Mg4MnNi7 (C2221, No. 20), middle pair / r²SCAN / near-Fermi-level density of states (DOS, window half-width ≈ 0.4 eV) 0.793 states/eV per atom / highest spin magnetic moment among all atomic sites 3.547 μ_B / pair binding energy (negative = bound) 0.057 eV
SnPbHgO2Cl2 (Cm, No. 8) / r²SCAN / heat of formation -1.11 eV per atom
TiIrGe (Pnma, No. 62), neutral titanium-on-germanium antisite defect (TiGe), 24-site supercell / r2SCAN+SOC / near-Fermi-level density of states (DOS, window half-width ≈ 0.4 eV) 0.618 states/eV per atom
Ta4V5WC5 (P3m1, No. 156) / r²SCAN / lattice parameter a 3.009 Å / lattice constant c 23.39 Å
Hf3ZrSe6Te2 (P2/m, No. 10), neutral hydrogen interstitial (H_i), 24 atoms per supercell, pure elements as reference / r2SCAN+D3(BJ)-ATM / formation enthalpy 0.95 eV
Pt2Cu (P63/mmc), (0001) surface, 19.7 Å film / HSE (remark: doubtful: it includes the strain energy of another functional's geometry) / surface energy σ 1.01 J/m²
MoCu (1 1 0) surface (P4/mmm, No. 123), 7.2 Å thick layer / r²SCAN / surface energy σ 2.31 J/m²
Cu3Au-type Ni3Sn, lutetium atom occupying a tin lattice site (LuSn), site fraction 1/8 / GGA-PBEsol / near-Fermi-level density of states (DOS, window half-width ≈ 0.4 eV) 0.886 states/eV per atom
MoRu (1 0 0) surface (C2, No. 5), 7.0 Å thick layer / PET-OMat-S (machine-learned potential) / surface energy σ 2.60 J/m²
hcp nickel, iridium substitutional (IrNi), site fraction 1/36 / mBEEF (remark: doubtful) / net magnetic moment of the simulation cell (spin only) 25.42 μ_B
Tl3TaS4 (I-43m), Mo substituting for Ta, 1 in 4 / BEEF-vdW / computed widest band gap in the vicinity of the Fermi level 2.075 eV / computed energy gap between occupied and unoccupied states 0.000 eV; vs expt.: undoped Tl3TaS4 (I-43m): band gap = 2.6 eV
pentavanadium octasulfide (C2/m, No. 12), phosphorus atom occupying a vanadium lattice site (P_V) (site 1 of 3), doped with 20% phosphorus / r²SCAN (remark: doubtful) / near-Fermi-level density of states (DOS, window half-width ≈ 0.4 eV) 0.321 states/eV per atom / spin polarisation of the electronic states near the Fermi level 79.52 %
SrLa3Ti4O12 (Pmm2, No. 25), neutral vacant lanthanum site (VLa) (site 1 of 3), 40 atoms per supercell, pure elements as reference / r²SCAN / formation enthalpy 2.51 eV
Y2CdGe2 (P4/mbm, No. 127), tin atom occupying a germanium lattice site (SnGe), site fraction 1/12 / HSE / energy of substitution 0.54 eV
RbLiCrO4 (P31c), H substituting for O (5-fold site), 1 in 24 / r2SCAN+rVV10 / net magnetic moment of the simulation cell (spin only) 1 μ_B / highest spin magnetic moment among all atomic sites 0.780 μ_B
Sr2AlNbO6 (Fm-3m), Ba substituting for Sr, 1 in 8 / GGA-PBEsol / lattice parameter a 7.787 Å / average distance from the dopant site to its 12 nearest neighbors 2.785 Å / volumetric strain based on volume per atom 0.847 %